First-principles data

crystal  symmetry  method  remark  Pugh ratio (K/G)  longitudinal sound velocity [km/s]  shear-wave speed c<sub>s</sub> [km/s]  mean acoustic wave velocity [km/s]  Debye temperature [K]  glass limit of κ<sub>lat</sub> [W/mK]
Y<sub>2</sub>SiS<sub>5</sub>  P2<sub>1</sub>/c  r2SCAN meta-GGA  -  2.15  5.58  2.99  3.34  360  0.84
ZrCrAgS<sub>4</sub>  Imma  r2SCAN meta-GGA  -  3.02  5.12  2.45  2.76  300  0.74
Mn2TiGa  Fm-3m  r2SCAN meta-GGA  metallic, and in good metals electrons carry most of the heat  1.50  4.95  2.94  3.26  400  1.0
IrCu2Zn6  P-3m1  r2SCAN meta-GGA  metallic, and in good metals electrons carry most of the heat  3.76  4.21  1.87  2.11  265  0.79
SnSc<sub>6</sub>Ge<sub>2</sub>Te<sub>3</sub>  C2/m  r2SCAN meta-GGA  metallic, and in good metals electrons carry most of the heat  1.66  4.84  2.80  3.11  320  0.69
Ba3Sb2Se7  C2/c  r2SCAN+rVV10  -  1.55  2.98  1.76  1.95  183  0.36
Ti<sub>5</sub>Sb  Cmmm  r2SCAN meta-GGA  metallic, and in good metals electrons carry most of the heat  2.17  5.63  3.01  3.36  383  0.95
magnesium dititanate  Cmc2<sub>1</sub>  r2SCAN meta-GGA  -  2.31  8.71  4.56  5.10  676  2.0